{"formula": "Zr3TiO8", "sg": "Fmm2", "case": "O-site F (3-fold site), 1 in 16", "xc": "SevenNet-0 (machine-learned potential)", "substitution energy [eV]": -0.12}